Computed values

a Co (0001)/TiO2 (101) (rutile structure) stack was studied in r2SCAN+rVV10 (remark: this method failed a lab check: a work of adhesion's change between two substrates), where its work of separation (WoS) equals 1.35 J/m², its work of adhesion (lesser of the work of separation and twice the metal surface energy) equals 1.35 J/m² and its Young–Dupré contact angle equals 118 deg.
SrO (100) contacted by Hf3Si2 (100) was studied in r2SCAN+rVV10 with HSE06 band edges (remark: this method failed a lab check: a barrier's change between two metals on one substrate), where its electron Schottky barrier equals 1.10 eV and its hole Schottky barrier equals 3.67 eV.
Within r2SCAN+rVV10 with HSE06 band edges, CrSBr (001) on top of SnS2 (0001) is found to have a VBO (CrSBr − SnS2) of 0.36 eV and a CBO (CrSBr − SnS2) of -0.19 eV.
Within r2SCAN+rVV10, WS2 on WSi2N4 is found to have an interlayer binding energy of 19.73 meV/Å², a d_interlayer of 3.349 angstrom and an interface dipole of 0.117 eV.